First-principles data

Compound; System; Method; Remark; Result
anatase (TiO₂); Sn-for-Ti substitution (Sn_Ti), charge 0, atom: Ti with 6 O at 1.90 to 2.01 Å, 3.8 Å from the defect; HSE06 ΔSCF on r2SCAN geometries; such values missed their lab check, which had only other elements; Ti 2p BE shift vs. pristine crystal -0.04 eV
stack of HfO₂ (monoclinic, (010) orientation) between TiN(001) electrodes with its oxygen content raised by 3.7 atoms/nm²; "Ti atom (bonded to 4 N at 1.94 to 2.15 Å and 1 O at 1.95 Å; 2.2 Å from the defect's centre; in the electrode's outer plane) at an N vacancy (in the electrode's outer plane) in a stack"; r2SCAN ΔSCF; "atoms' shifts narrowly missed their lab check; one small model of the interface"; Ti 2p core-level shift relative to the same atom in the defect-free structure -0.32 eV